First-principles data

* hydroxylated α-cristobalite SiO2(101) (4.9 OH/nm², single silanols), etch step (*CH2)(*O)2SiF + HCl(g) → (*CH2)(*O)SiClF + *OH (HCl breaking the Si-O back bond; CH2 in place of one of the site's O neighbours), periodic slab with a lateral area of 1.63 nm²: HSE06-D3(BJ)//r²SCAN+rVV10 with a CCSD(T) cluster correction (remark: r2SCAN+rVV10 missed its lab check on barriers) Ea (from the adsorbed state) 1.69 eV, saddle-point energy relative to the separated-reactant asymptote 1.33 eV, activation energy of the reverse reaction 0.45 eV
* H-passivated Si(001)-(2×1) with +1.5% biaxial in-plane strain, reaction SiCl2(g) + H* → SiHCl2* (insertion in a surface bond) at a surface Si atom, 2.44 nm² slab cell: r²SCAN+rVV10 (remark: not checked against measurements) Ea from the adsorbed state 0.59 eV, ΔETS with reactants at infinite separation as reference -0.08 eV, reverse reaction barrier 1.96 eV, max(Ej − Ei) over all states i and later states j of the reaction path 0.59 eV